Calculated properties

Within r²SCAN, Li₂PtP₂ (space group P4/mbm) is found to have a mean Li Bader volume of 3.6 Å³, a mean Pt Bader volume of 24.5 Å³ and a mean P Bader volume of 21.5 Å³. AgTa3S6 (space group P63/mcm) was studied in r²SCAN, where its enthalpy of formation equals -1.09 eV atom⁻¹. Within r²SCAN, Hf2RuIr (space group P4/mmm) is found to have a CIE L* of 72, a CIE 1976 a* coordinate of 7, a CIELAB b* of 2 and a chroma C* of 7. Within r²SCAN+rVV10, Sr₄N₂ICl (space group R3̄m) is found to have a zz component of the N electric-field-gradient tensor in its principal axis system of 1.11 ×10²¹ V/m², an EFG asymmetry parameter η at the N site of 0.00, a magnitude of the N quadrupole coupling constant of 0.550 MHz, a highest nuclear quadrupole resonance frequency of nitrogen of 0.412 MHz, a zz component of the I electric-field-gradient tensor in its principal axis system of 19.7 ×10²¹ V/m² and an EFG asymmetry parameter η at the I site of 0.00.